Computed values

Formula & Symmetry & Method & Result \\
\hline
tetragonal Ti$_{3}$Co$_{4}$Rh$_{2}$Sn$_{3}$ & I4/mmm & DFT (r2SCAN) & mass per unit volume 8.95 g/cm³; energy relative to competing phases 9 meV per atom; crystal binding energy relative to isolated atoms 4.97 eV per atom; electronic density of states at the Fermi level N(E$_{F}$) 0.33 per eV per atom \\
NiW2Cl8 & C2/m & r²SCAN+U+rVV10 & largest local moment 1.86 μB; μ_0M_s 0.00 T \\
tetragonal thallium pertechnetate & I4$_{1}$/amd & DFT (r2SCAN) & cell volume per atom 20.4 A^3/atom \\
Li₂MnH₄ & No. 227 & DFT (r2SCAN) & mass per unit volume 1.98 g/cm³; energy relative to competing phases 27 meV per atom; crystal binding energy relative to isolated atoms 2.51 eV per atom \\